Simulation summary

HSE06 predicts that amorphous Ge37Ga13Se41.5S8.5 (remark: a learned potential made the glass) has a calculated gap without tail states of 1.928 eV.

HSE06 predicts that a-S0.48As0.39Ge0.13 (remark: a learned potential made the glass) has a calculated gap without tail states of 2.428 eV.

HSE06 gives amorphous Ge19As11Se70 (remark: a learned potential made the glass) a calculated gap without tail states of 2.364 eV.

HSE06 predicts that a-S0.68Ge0.22Si0.1 (remark: a learned potential made the glass) has a calculated gap without tail states of 3.153 eV.

HSE06 predicts that a-S0.486Ge0.3Se0.114Si0.1 (remark: a learned potential made the glass) has a calculated gap without tail states of 2.661 eV.

HSE06 gives amorphous Ge28Si15Se34.2Te22.8 (remark: a learned potential made the glass) a calculated gap without tail states of 1.826 eV.

HSE06 predicts that amorphous As47Ge11Se25.6Te16.4 (remark: a learned potential made the glass) has a calculated gap without tail states of 1.765 eV.

HSE06 predicts that amorphous Ge33Sb5Te62 (remark: a learned potential made the glass) has a calculated gap without tail states of 1.159 eV.

HSE06 gives a-S0.409Te0.201Ge0.2Si0.19 (remark: a learned potential made the glass) a calculated gap without tail states of 2.218 eV.

HSE06 gives a-Te0.45As0.41Ga0.14 (remark: a learned potential made the glass) a calculated gap without tail states of 1.459 eV.

HSE06 gives a-Se0.395As0.2Te0.195Ge0.12Si0.09 (remark: a learned potential made the glass) a calculated gap without tail states of 1.932 eV.

HSE06 predicts that a-S0.62Ge0.38 (remark: a learned potential made the glass) has a calculated gap without tail states of 2.815 eV.

HSE06 gives amorphous Ge34Si19Se37.6Te9.4 (remark: a learned potential made the glass) a calculated gap without tail states of 1.881 eV.

HSE06 predicts that a-As0.58Se0.42 (remark: a learned potential made the glass) has a calculated gap without tail states of 1.920 eV.

r2SCAN+D3 predicts that a-Te0.73Sb0.21Ga0.06 (remark: a learned potential made the glass) has a calculated gap without tail states of 0.927 eV.

r2SCAN+D3 predicts that amorphous Ge31Si8Se61 (remark: a learned potential made the glass) has a calculated gap without tail states of 1.740 eV.